Formula & System & Theory & Remark & d_min(Rh–Rh) [Å] & Longest Rh–Rh bond length [Å] & Interatomic distance of the Rh-C bond (substrate to adsorbate) [Å] & Length of the shortest rhodium–cobalt bond to the adsorbate [Å] & Distance from Rh to its farthest bonded Co neighbour in the adsorbate [Å] \\
\hline
clean Rh(111) surface & surface Rh atom (bonded to 9 Rh, and to C and 2 Co of the adsorbate; 0.1 Å above the adsorbate-free surface's top heavy atom) beside intact adsorbed dicobalt hexacarbonyl tert-butylacetylene, surface coverage 1.01 nm⁻² & r2SCAN+rVV10 & partly dissociated, with a bond stretched by over 18%; at best metastable, as a reacted form is lower & 2.68 & 2.75 & 2.01 & 2.59 & 2.71 \\